Simulation summary

[r²SCAN+rVV10] Y6AlBi2 intermetallic in P-62m: field gradient Vzz (Al) = -2.69 ×10²¹ V/m², field gradient's asymmetry (Al) = 0.00, quadrupole coupling size (Al) = 9.54 MHz, highest NQR line (Al) = 2.86 MHz, field gradient Vzz (Bi) = 4.03 ×10²¹ V/m², field gradient's asymmetry (Bi) = 0.00
[r2SCAN] Sr3Mg4In4 intermetallic in Immm: volume = 29.3 Å³/atom
[r2SCAN] Y5CuSe4 in C2/m: mean Bader basin volume (Y) = 16.3 Å³, mean Bader basin volume (Cu) = 31.4 Å³, mean Bader basin volume (Se) = 31.8 Å³
[r²SCAN+U] MnRhO4 in Cmmm: interband ε2 (3 eV) = 9.2, interband ε2 (5 eV) = 8.0
[r²SCAN+rVV10 shifted to the HSE06 gap] Cu2RbICl2 in P21/m: onset of direct absorption at 1 per μm = 3.87 eV, theoretical onset above band gap = 0.34 eV, onset of direct absorption at 10 per μm = 4.44 eV, direct absorption at 589 nm = 0.00 per μm, efficiency of an ideal solar cell 0.5 μm thick by direct absorption = 0.4 %
[r²SCAN+rVV10 shifted to the HSE06 gap] Ga2Mg2Te2S3 in P-3m1: theoretical onset above band gap = 0.82 eV, onset of direct absorption at 10 per μm = 3.41 eV, direct absorption at 589 nm = 0.00 per μm, efficiency of an ideal solar cell 0.5 μm thick by direct absorption = 4.0 %
[r2SCAN] TiCu3Zn intermetallic in Cmcm: plasma frequency = 3.55 eV, rms Fermi velocity = 4.73 ×10⁵ m/s, resistivity times mean free path = 19.5 ×10⁻¹⁶ Ω m², lowest plasma frequency = 2.44 eV, highest plasma frequency = 4.42 eV, resistivity times mean free path along best axis = 13.7 ×10⁻¹⁶ Ω m²
[HSE06] NiRh3Ga in Cmcm: theoretical band gap = 0.00 eV
[r2SCAN] yttrium silver silicide (Y5AgSi2) in I4/mcm: colour CIELAB (L*) = 73, colour CIELAB (a*) = 1, colour CIELAB (b*) = 9, colour CIELAB (C*) = 9
[r²SCAN+rVV10] Y6FeTe2 in P-62m: nearest neighbours (Y–Fe) = 2.84 Å, nearest neighbours (Y–Te) = 3.23 Å
[r2SCAN] YPdGa2Al intermetallic in I-4m2: quadrupole coupling size (Al) = 0.972 MHz, highest NQR line (Al) = 0.292 MHz
[r2SCAN] PtAg8 intermetallic in I4/mmm: volume = 17.0 Å³/atom
[r²SCAN+rVV10] cesium lead uranium sulfide (Cs2PbUS4) in P2/m: hole mass (along b) = 0.88 m_e
[r2SCAN] magnesium gallium titanium oxide (MgGa2TiO6) in R3: energy above hull = 55 meV/atom, cohesive energy = 5.53 eV/atom, density = 5.15 g/cm³
[r2SCAN] LaAu2GaAl intermetallic in P4/nmm: electrons per atom (filled shells, Ga 4s) = 1.3, band centre from the Fermi level (filled shells, Ga 4s) = -6.52 eV, electrons per atom (filled shells, Ga 4p) = 2.4, band centre from the Fermi level (filled shells, Ga 4p) = -2.85 eV, electrons per atom (filled shells, Al 3p) = 2.3, band centre from the Fermi level (filled shells, Al 3p) = -3.13 eV
[r²SCAN+U shifted to the HSE06 gap] Fr2NaUCl6 in Fm-3m: refractive index at long wavelengths = 1.72, electronic permittivity = 2.95, refractive index at 589 nm = 1.76, Abbe number = 16, onset of direct absorption at 1 per μm = 2.99 eV, theoretical onset above band gap = 0.15 eV